{"formula": "O5SbTa", "sg": "F-43m, No. 216", "case": "temperature: 300", "xc": "Boltzmann equation in PET-MAD, on a structure that the potential relaxed and DFT didn't", "average lattice thermal conductivity at 300 K from the Boltzmann transport equation with a machine-learned potential [W/(m K)]": 8.05, "κ_L along the highest-κ_L direction (BTE, MLIP, 300 K) [W/(m K)]": 8.05, "lowest principal lattice thermal conductivity (LTC) at 300 K from a phonon BTE calculation with a machine learning potential (MLP) [W/(m K)]": 8.05, "ratio of maximum to minimum directional lattice thermal conductivity at 300 K from the Boltzmann transport equation with a machine learning interatomic potential": 1.00, "Tr(κ_L)/3 of the isotope-pure crystal at 300 K from the phonon Boltzmann equation with an ML interatomic potential [W/(m K)]": 8.06, "mean relative phonon linewidth at 300 K (BTE, machine-learning potential) [%]": 1.90}